As_Si near the SiO<sub>2</sub>/Si<sub>3</sub>N<sub>4</sub> interface, distance to interface 2 = 1.1 Å, in a-SiO<sub>2</sub>, nearest neighbors 1 × N, 3 × O by DFT-r2SCAN (remark: one site in one model; shallow levels aren't counted) -> stable charge with the Fermi level at the VBM of amorphous Si3N4 1 e, stable charge with the Fermi level at the CBM of amorphous Si3N4 -1 e